amorphous phase of In-Ga-Zn-O with 2:1:1 cation stoichiometry, In atom (bonded to 5 O at 2.06 to 2.29 Å), non-defective cell, melt-quench realization 5 by DFT-r2SCAN (remark: such values missed their lab check, which had only other elements; a learned potential made the glass) → C_Q(¹¹⁵In) -203 MHz, quadrupole asymmetry parameter η 0.33
amorphous phase of In-Ga-Zn-O with 5:1:3 cation stoichiometry, In atom (bonded to 6 O at 2.07 to 2.30 Å), non-defective cell, melt-quench realization 2 by LAK on r²SCAN geometries (remark: such values missed their lab check, which had only other elements; a learned potential made the glass) → C_Q(¹¹⁵In) -207 MHz
amorphous phase of In-Ga-Zn-O with 1:2:1 cation stoichiometry, In atom (bonded to 6 O; 3.02 Å from the defect) at an O vacancy holding two H (charge +2; as one H on metal and a hydroxyl; the missing O was bonded to 1 Ga and 3 Zn; nearest metals Zn at 1.8 Å, Zn at 1.9 Å, Zn at 2.1 Å, Ga at 2.4 Å and In at 3.4 Å) by LAK on r²SCAN geometries (remark: such values missed their lab check, which had only other elements; a learned potential made the glass) → C_Q(¹¹⁵In) 252 MHz
amorphous phase of In-Ga-Zn-O with 1:4:1 cation stoichiometry, In atom (bonded to 6 O; 3.19 Å from the defect) at interstitial H (charge -1; as H on metal; nearest metals Ga at 1.6 Å, Ga at 2.9 Å, Ga at 3.1 Å, In at 3.2 Å and In at 3.2 Å) by HSE06 on r²SCAN geometries (remark: such values missed their lab check, which had only other elements; a learned potential made the glass; usually not the lowest form at this charge; includes a lasting rearrangement of the glass) → C_Q(¹¹⁵In) 79 MHz
amorphous phase of In-Ga-Zn-O with 3:1:1 cation stoichiometry, In atom (bonded to 6 O; 2.83 Å from the defect) at interstitial H (charge +1; as a hydroxyl; nearest metals In at 2.4 Å, In at 2.8 Å, Zn at 2.8 Å, In at 2.8 Å and In at 2.9 Å) by HSE06 on r²SCAN geometries (remark: such values missed their lab check, which had only other elements; a learned potential made the glass) → C_Q(¹¹⁵In) 179 MHz
underdense amorphous InGaZnO₄ of density 4.75 g/cm³, In atom (bonded to 5 O at 2.08 to 2.27 Å), non-defective cell, melt-quench realization 3 by DFT-r2SCAN (remark: such values missed their lab check, which had only other elements; a learned potential made the glass) → C_Q(¹¹⁵In) -49 MHz, quadrupole asymmetry parameter η 0.58
amorphous In-Zn oxide (In:Zn = 1:1), In atom (bonded to 6 O; 3.00 Å from the defect) at interstitial H (charge -1; as a hydroxyl; nearest metals Zn at 2.4 Å, Zn at 2.4 Å, Zn at 2.5 Å, In at 2.7 Å and In at 3.0 Å) by HSE06 on r²SCAN geometries (remark: such values missed their lab check, which had only other elements; a learned potential made the glass; it may ionize in a larger cell; metals trap two of the electrons, and in HSE06 such forms are almost never as stable as charge +1) → C_Q(¹¹⁵In) -335 MHz
amorphous phase of In-Ga-Zn-O with 4:2:3 cation stoichiometry, In atom (bonded to 6 O; 2.90 Å from the defect) at an O vacancy holding two H (charge +2; as one H on metal and a hydroxyl; the missing O was bonded to 2 In and 2 Ga; nearest metals Ga at 1.8 Å, Ga at 2.2 Å, In at 2.4 Å, In at 2.5 Å and Zn at 3.5 Å) by HSE06 on r²SCAN geometries (remark: such values missed their lab check, which had only other elements; a learned potential made the glass; the sign means little, as η is near 1) → C_Q(¹¹⁵In) -192 MHz